First-principles data

At the PBEsol level, Ge substituting for As in SrPd2As2 [I4/mmm] (1 in 10) shows a DOS within ~0.4 eV of E_F of 0.442 states/eV per atom. According to PBEsol+D3, the (0001) facet of trigonal Te [P3121] (8.0 Å film) (remark: doubtful: it includes the strain energy of another functional's geometry) has a surface energy per unit area of 0.96 J/m^2.